Calculated properties

Compound & Case & Theory & Remark & Log10 of the net rate per site in s⁻¹, ignoring competing reactions (150 °C) & Log10 of the net rate per site in s⁻¹, ignoring competing reactions (250 °C) & Log10 of the net rate per site in s⁻¹, ignoring competing reactions (350 °C) \\
\hline
amorphous SiO2 with 4.1 OH per nm² & reaction O-[C2H6ClSi]* + HfCl4 → O-HfCl3* + [C2H6ClSi]Cl at a full inhibitor layer of dichlorodimethylsilane (bound by SiMe2Cl2 + H* → SiC2H6Cl* + HCl; 2.8 per nm²), 1.45 nm² cell, gas at 10 Pa & transition-state theory on HSE06-D3(BJ)//r2SCAN+rVV10 & not checked against measurements; one patch of a glass that a learned potential made; the slab has a lower form; with estimated vibrations & -17.4 & -14.3 & -12.1 \\